Compound  Symmetry  measured  Theory  Result
RhNiK2O6  C2/c, #15  -  r2SCAN+U  density 3.90 g/cm³; energy above competing phases 59 meV/atom
IrSeI  Pnma, #62  -  r2SCAN+rVV10  density 8.83 g/cm³; energy above competing phases 104 meV/atom; cohesive energy 4.11 eV/atom
BeP2O6 (beryllium metaphosphate)  P2_1/c, #14  -  r2SCAN  density 2.65 g/cm³; energy above competing phases -100 meV/atom; cohesive energy 5.57 eV/atom
SnNiYb  Pnma, #62  -  r2SCAN  density 9.68 g/cm³; energy above competing phases -53 meV/atom; cohesive energy 3.90 eV/atom; states at Fermi level 1.00 per eV per atom
Ti6Pd5As6  Amm2  -  r2SCAN  density 7.65 g/cm³; energy above competing phases 51 meV/atom; cohesive energy 4.67 eV/atom; states at Fermi level 0.08 per eV per atom
B2 TlLi  -  -  r2SCAN  density 8.57 g/cm³; energy above competing phases -27 meV/atom; cohesive energy 2.08 eV/atom; states at Fermi level 0.33 per eV per atom
Nb3Na2Se6  P-62m, #189  -  PBE  density 5.33 g/cm³; cohesive energy 4.54 eV/atom; states at Fermi level 0.39 per eV per atom
BiAuCa  R3m, #160  -  r2SCAN  density 9.24 g/cm³; energy above competing phases 39 meV/atom; cohesive energy 3.37 eV/atom; states at Fermi level 0.06 per eV per atom
WTaS  P4/nmm, #129  -  r2SCAN+rVV10  density 12.87 g/cm³; cohesive energy 6.83 eV/atom; states at Fermi level 0.569 per eV per atom
MnLi2S3  C2/m, #12  -  r2SCAN+rVV10  density 2.92 g/cm³; cohesive energy 3.82 eV/atom
tolbachite (copper(II) chloride)  -  density 3.39 g/cm³ (293 to 298 K), cohesive energy 2.85 eV per atom (heats of formation)  r2SCAN+rVV10  density 3.51 g/cm³; energy above competing phases -159 meV/atom; cohesive energy 3.06 eV/atom
Pr4Ni3O10  I4/mmm  -  r2SCAN+U  density 7.38 g/cm³; energy above competing phases 17 meV/atom; states at Fermi level 0.09 per eV per atom